Computed values

Crystal & Space group & System & Theory & Remark & Result \\
\hline
amorphous InGaZnO_x (In/Ga/Zn molar ratio 10/1/1) & - & In atom (bonded to 6 O; 3.91 Å from the defect) at an O vacancy (charge +2; the missing O was bonded to 2 In and 1 Ga; nearest metals In at 2.0 Å, In at 2.2 Å, Ga at 2.3 Å, In at 3.6 Å and Zn at 3.8 Å) & HSE06 on r2SCAN geometries & such values missed their lab check, which had only other elements; a learned potential made the glass; includes a lasting rearrangement of the glass & quadrupole coupling C_Q of ¹¹⁵In -351 MHz \\
InGaZnO4 & P2/m & Hf on In's site next to a vacancy of O, with its cations ordered, on the In site with 6 O neighbours at a mean 2.19 Å and the O site with 3 In + 1 Zn neighbours at a mean 2.12 Å, net spin 1 μB at charge +2 and 0 μB at charge +1, in a metastable form at charge +2 & DD-r2SCAN & one charge is never the lowest (negative U); the pair isn't bound at some charges; such values missed their lab check & vertical emission energy if radiative (electron capture at charge +2) 0.15 eV; vertical photoionization energy (electron release from charge +1) 2.54 eV; vertical emission energy if radiative (hole capture at charge +1) 1.54 eV; vertical photoionization energy (hole release from charge +2) 3.93 eV \\
reaction Ru(chd)(CO)3(g) → Ru(s) + C6H6(g) + 3 CO(g) + H2(g) & - & chd: 1,3-cyclohexadiene & RPBE//rev-vdW-DF2 & this method missed its lab check, putting depositions too far uphill & electronic reaction energy 2.16 eV; reaction free energy with each gas at 1 bar (200 °C) -0.88 eV; reaction free energy with each gas at 1 bar (300 °C) -1.43 eV; reaction free energy with each gas at 1 bar (400 °C) -1.98 eV \\
amorphous SiO2 surface bearing 4.1 OH groups per nm² & - & SiHCl3 adsorbed, A = 1.45 nm², P = 10 Pa & transition-state theory on ωB97M-V//r2SCAN+rVV10 & not checked against measurements; one patch of a glass that a learned potential made; the slab has a lower form & log10 of the equilibrium fractional coverage by the intact molecule, ignoring reactions (250 °C) -6.3 \\
initially clean m-HfO2(001) after O → 2 F exchange at 8.5 O/nm² (rearranged structure) & - & reaction O(surface) + F2(g) → 2 F(surface) + 1/2 O2(g), 1.05 nm² slab cell & RPBE//r2SCAN+rVV10 & not checked against measurements; a rebuilt layer, which a real surface needn't reach & mean reaction energy (from zero up to this coverage) -4.52 eV \\
tetragonal Ta2Co & I4/mcm & DFT-r2SCAN optimised crystal structure & HSE06 & - & mean Fermi velocity 3.84 ×10⁵ m/s \\
clean Cu(111) & - & reaction [C4H9S]* + MoCl5 → Cl* + [C4H9S]MoCl4 at a full inhibitor layer of butanethiol (bound by BuSH → C4H9S* + ½ H2; 6.1 per nm²), less one molecule per cell,, A = 1.48 nm², P = 10 Pa & transition-state theory on rev-vdW-DF2//r2SCAN+rVV10 & not checked against measurements; each molecule is taken to wait as the bound ion; from a constrained structure, not a true saddle; the adsorbed precursor is ionized, so this holds only at about one per cell; the top may be a constrained point on the way into the layer; with estimated vibrations & log10 of the net rate per site in s⁻¹, ignoring competing reactions (250 °C) 4.1; log10 of the net rate per site in s⁻¹, ignoring competing reactions (400 °C) 3.5; log10 of the net rate per site in s⁻¹, ignoring competing reactions (550 °C) 2.9 \\
H:Si(111) surface & - & reaction BCl3(g) + H* → BCl2* + HCl(g) (exchange with a surface group; the two bonds swap partners) at a surface Si atom, A_cell = 1.15 nm² & rev-vdW-DF2//r2SCAN+rVV10 & not checked against measurements & adsorption energy before reaction (negative if bound) -0.28 eV; reaction energy (from the separated reactants to the separated products) 0.54 eV; reaction energy (from the separated reactants to the adsorbed products, before desorption) 0.38 eV; desorption energy of the gaseous product 0.17 eV \\